Calculated properties

| formula | symmetry | case | theory | calculated band gap [eV] |
|---|---|---|---|---|
| TaAlSr2O6 | P4/mmm | +3.6% shear strain between [001] and [100] | HSE06 | 2.35 |